(116) chalcopyrite magnesium silicon arsenide surface (I-42d) by r²SCAN => surface energy 0.86 J/m2
Ti4VN4 (I4/m) by r²SCAN => bulk modulus 226 GPa
Ag1 Al1 S1 Te1 (Cc) by r²SCANh => electronic permittivity 6.14, lowest optical vibration at Γ 37 cm⁻¹, highest vibration at Γ, with the longitudinal shift 467 cm⁻¹
Ca2CoO3 (Immm) by HSE06 => calculated least direct gap 2.99 eV
Mg1 N2 Ti1 (R-3m) by r²SCAN+rVV10 => density 4.28 g/cm³, energy above competing phases -126 meV/atom, cohesive energy 5.71 eV/atom
Os13 Re3 (Amm2) by r²SCAN => volume 14.2 Å³/atom
ZrS2 (P-3m1), temperature: 300 by Boltzmann equation in PET-MAD, on a structure that the potential relaxed and DFT didn't => mean lattice thermal conductivity at 300 K by the Boltzmann equation in a learned potential 10.55 W/(m K), lattice thermal conductivity in its best direction at 300 K by the Boltzmann equation in a learned potential 15.29 W/(m K), lattice thermal conductivity in its worst direction at 300 K by the Boltzmann equation in a learned potential 1.07 W/(m K), ratio of the best direction's lattice thermal conductivity to the worst's at 300 K by the Boltzmann equation in a learned potential 14.31, mean lattice thermal conductivity with one isotope of each element at 300 K by the Boltzmann equation in a learned potential 10.73 W/(m K), mean width of the phonons, as a share of their frequency, at 300 K by the Boltzmann equation in a learned potential 3.31 %; vs measured: thermal conductivity 2.22 W/(m K)
C2 V5 (C2/c) by r²SCAN => ratio of the second-greatest to the greatest of the three principal plasma energies 0.73, share of sunlight that a flat surface absorbs 40 %, transmittance of daylight through a film 10 nm thick 17 %, plasmonic quality −ε1/ε2 at 633 nm 0.00, reflectance at 633 nm 57 %, contrast of the reflectance between polarisations at 633 nm 3 points
UNiAs2 (P4/nmm) by r²SCAN => largest atomic moment 2.18 μB, magnetisation 0.00 T, size of the spin polarisation at Fermi level 0.00 %, lead of parallel spins over the best other order -12 meV per magnetic atom
(110) half-Heusler NbRuSb surface by r²SCAN+rVV10 => work function 4.25 eV
scandium monosilicate (P21/c) by r²SCAN => density 3.71 g/cm³, energy above competing phases 28 meV/atom, cohesive energy 6.91 eV/atom; vs measured: Sc2SiO5 (monoclinic C2/c): density 3.52 g/cm³ (single crystal)
Cu2 O3 Ra1 (Cmmm) by Boltzmann equation in r²SCAN+U (remark: without scattering by spins) => ratio of the best direction's lattice thermal conductivity to the worst's at 300 K by the Boltzmann equation in r2SCAN+U 2.37, lattice thermal conductivity in its worst direction at 300 K by the Boltzmann equation in r2SCAN+U 3.38 W/(m K), mean lattice thermal conductivity in r2SCAN+U at 300 K 6.00 W/(m K)